| Formula | System | Functional | Remark | Core-level In 3d binding-energy shift (relative to its element's mean in the defect-free film) [eV] |
|---|---|---|---|---|
| amorphous indium-gallium oxide (1:1 In:Ga) | In atom (with a share of the trapped electrons; neighbours O at 2.09, 2.17, 2.18 and 2.25 Å; nearest metal In at 3.02 Å; 2.69 Å from the defect) at interstitial H (charge -1; as a hydroxyl; nearest metals Ga at 2.3 Å, In at 2.6 Å, In at 2.7 Å, Ga at 2.7 Å and Ga at 2.7 Å) | LAK ΔSCF on r2SCAN geometries | not checked against measurements; a learned potential made the glass; metals trap two of the electrons, and in HSE06 such forms are almost never as stable as charge +1; includes a lasting rearrangement of the glass; without the cell's charged background, about 0.2 eV higher per unit of positive charge | -0.69 |